1. As2 In4 N1 P1 (No. 1), O(N) defect, 1 in 4: MACE-MPA-0 (machine-learned potential) substitution energy -2.95 eV
2. GaAl4P4As (Cm), Si substituting for P (site 2 of 4), 1 in 12: RPBE (remark: doubtful: it includes the strain energy of another functional's geometry) substitution energy 2.54 eV
3. ordered Zr0.5Ti0.5Si (No. 31), Hf(Ti) defect, 1 in 8: GGA-PBE substitution energy -0.03 eV
4. ordered Mg0.25Zn0.75S0.5Se0.5 (No. 156), In(Zn) defect (next to 4 Se), 1 in 12: WC (remark: doubtful: it includes the strain energy of another functional's geometry) substitution energy 1.39 eV
5. C3 Hf2 N3 Ti4 (No. 1), P(C) defect (site 3 of 3), 1 in 6: GGA-PBEsol substitution energy 1.17 eV
6. zincblende cadmium telluride (No. 216), As(Te) defect, 1 in 16: PBE+D3 substitution energy 1.50 eV
7. mercury zinc telluride Hg2ZnTe3 (No. 1), Sb(Te) defect (site 3 of 6), 1 in 12: r²SCAN substitution energy 1.15 eV
8. C1 Ge5 (No. 119), In(C) defect, 1 in 5: r²SCAN substitution energy -2.78 eV